According to rev-vdW-DF2, PF3/CoSi2(110) with mixed Co/Si termination has a change in zero-point energy upon adsorption of 0.05 eV, a net charge of the adsorbed species by Bader analysis of -0.07 e, a change in work function due to adsorption of one adsorbate per 1.21 nm² of 0.18 eV and a highest harmonic vibrational frequency of the adsorbate of 816 cm-1.